First-principles data

triclinic Mg<sub>3</sub>ZnGe<sub>2</sub>Si<sub>2</sub>N<sub>8</sub> (P1); PBE; electron effective mass m* 0.27 m₀
trigonal HgBe<sub>3</sub>S<sub>4</sub> (P3m1); PBE+D3(BJ); electron effective mass m* 0.35 m₀
trigonal Zn<sub>4</sub>SeTe<sub>3</sub> (P3m1); PBE; electron effective mass m* 0.09 m₀
monoclinic BaCaTi<sub>2</sub>O<sub>6</sub> (Pm); r2SCAN; electron effective mass m* 0.73 m₀